Computed values

## SnSiGe2O8 (P-1, no. 2)
PBEsol results
remark: doubtful: it includes the strain energy of another functional's geometry
SnGe3O8–SnSi3O8 mixing energy (C2/m endmembers as reference): 9.427 meV/atom